TASK predicts that a near-interface O vacancy with both H and F added, for a-SiO2 on a-InGaZnO4 (in the amorphous SiO2, 1.6 Å away from interface 1) (remark: one site in one model; one charge is only metastable; includes a wider rearrangement of the stack; the same calculation in HSE06 missed its lab check) has a transition level above valence band of amorphous InGaZnO4 (+2/0) of 2.57 eV.